First-principles data

[r2SCAN on r2SCAN+rVV10 geometries] NH2- and H-passivated Si(100)-2×1 (one of each per dimer, NH2 lining one side of the row and H the other), surface Si atom (bonded to 3 Si, and to Cl of the adsorbate; 1.7 Å below the adsorbate-free surface's top heavy atom) beside reacted SiH2Cl2 (split into ClH4NSi (with NH2 from the slab, with no bond to the surface) and Cl (on Si)), surface coverage 0.85 nm⁻² (remark: other products may be lower): Q_Bader of Si (ground state) = 0.42 e, Q_Bader of Si (final state, incl. core-hole charge) = -0.58 e
[r2SCAN on r2SCAN+rVV10 geometries] dried a-SiO2 with strained, exposed Si atoms and 1.4 free OH groups per nm², surface Si atom (bonded to 4 O, and to O of the adsorbate; 0.8 Å below the adsorbate-free surface's top heavy atom) beside intact adsorbed Hf(MeCp)2Me(OMe), surface coverage 0.69 nm⁻² (remark: one small patch, and a learned potential made the glass; the surface is metastable, as it has a lower form): Q_Bader of Si (ground state) = 3.22 e, Q_Bader of Si (final state, incl. core-hole charge) = 3.35 e